DFT results

A Hf dopant on a Nb site (Hf_Nb) (site 3 of 3) in monoclinic VNb5 in No. 12 (1 of 20 replaced) was studied in PBEsol, where its substitution energy equals 0.33 eV.